Computed values

Task: estimate the r²SCAN+rVV10 result for the removal of one surface atom as H2O(g) on hydroxylated rutile SnO2(110), with 4.7 terminal OH and 4.7 bridging OH per nm², after adsorbing 6.2 HCl per nm² (1.29 nm² cell) (remark: not checked against measurements; an upper bound; sensitive to the slab's thickness).
Answer: ΔE$_{rem}$ (minimum over sites found, any ligands supplied by the surface) 1.16 eV

Q: What does r²SCAN ΔSCF on r²SCAN+rVV10 geometries give for a C atom (bonded to O and Mo; one of 3 alike) of intact adsorbed Mo(CO)6 on bare W(110) surface (adsorption density 0.88 nm⁻²) (remark: its lab check passed, but had no case like this; at best metastable, as a reacted form is lower)?
A: The Fermi-referenced C 1s XPS binding energy calibrated to a single measured peak is 286.05 eV.

Q: What does LC-ωPBE-D3(BJ)/SMD//B3LYP-D4 give for the aqueous oxidation of the Si-Si bond of SiH(SiH3)2-SiH3 (a cluster model of silicon) by H2O2 with HCl (3 further explicit waters, etchant at 1 mol/L, its parts already together, one-step oxidation) (remark: this method missed its lab check)?
A: The Δ‡G at 25 °C (greatest increase from the reactants or any preceding local minimum) is 166.5 kJ mol⁻¹ and the log10(k$_{Eyring}$/s⁻¹) per bond at 25 °C with 1 mol/L pre-associated etchant is -16.4.

Task: estimate the rev-vdW-DF2 result for Co–ring bond cleavage in Co(cyclo[CCHCHCHCH])(CO)$_2$* on Co(0001) to give adsorbed Co(CO)$_2$ and adsorbed cyclo[CCHCHCHCH].
Answer: Co–C distance in the transition state, breaking bond 2.75 Å, ν$_{imag}$ of the transition state (magnitude, slab frozen) 38 cm-1, Bader charge on the adsorbate in the transition state (net) -1.53 e and zero-point energy correction to the forward activation energy -0.05 eV